DFT results

Q: What does HSE06+D3(BJ) give for Al2Sn2Si2O11 (P-1) (remark: doubtful: the cell and its end members may not have kept one structure)?
A: The mixing enthalpy with respect to P-1 Al2Si4O11 and P-1 Al2Sn4O11 is 141.2 meV atom⁻¹.

Task: estimate the rigid-ion Morse (force field) result for Al2Sn3SiO11 (P1) (remark: doubtful: it includes the strain energy of another functional's geometry).
Answer: mixing enthalpy with respect to P-1 Al2Si4O11 and P-1 Al2Sn4O11 440.2 meV atom⁻¹